DFT results

Task: estimate the RPBE//rev-vdW-DF2 result for the reaction 1/2 Co2(CO)8(g) + 4 H2O2(g) → Co(s) + 4 CO2(g) + 4 H2O(g) (remark: this method missed its lab check, putting depositions too far uphill).
Answer: reaction energy from total electronic energies -14.11 eV, free energy of reaction, ΔG$_{r}$, at 200 °C and a partial pressure of 1 bar for each gas -16.16 eV, free energy of reaction, ΔG$_{r}$, at 300 °C and a partial pressure of 1 bar for each gas -16.58 eV and free energy of reaction, ΔG$_{r}$, at 400 °C and a partial pressure of 1 bar for each gas -16.98 eV

Q: What does r²SCAN on r²SCAN+rVV10 geometries give for intact adsorbed SiH4 on AlN(0001), with three F for every four top Al atoms (coverage 1.00 per nm²) (remark: the slab has an unscreened polarization field; a bond of the surface opens)?
A: The adsorbate-induced VL shift vs. the surface before adsorption is 0.31 eV.

Q: What does DFT (r2SCAN) give for a Ga atom (bonded to 4 O; 3.67 Å from the defect) at an O vacancy (charge +2; the missing O was bonded to 3 In and 1 Ga; nearest metals In at 2.0 Å, In at 2.0 Å, Ga at 2.2 Å, In at 2.6 Å and Ga at 3.7 Å) in amorphous In-Ga oxide (In:Ga = 3:1) (remark: such values missed their lab check; a learned potential made the glass; the sign means little, as η is near 1)?
A: The ⁷¹Ga quadrupole coupling constant (C_Q) is -23.2 MHz and the quadrupolar asymmetry parameter η$_{Q}$ is 0.93.

Q: What does RPBE//rev-vdW-DF2 give for SiH$_{4}$ on acac-precovered Rh(211) (1.7 acac/nm²) (1.78 nm² cell, acac: acetylacetonate) (remark: the same calculation in rev-vdW-DF2 missed its lab check on clean surfaces; an adsorbed state may be short-lived; only a state on top of the layer, and a chemisorbed one may have been missed; it may split as it lands)?
A: The adsorbate binding energy (negative = attractive) is 0.11 eV.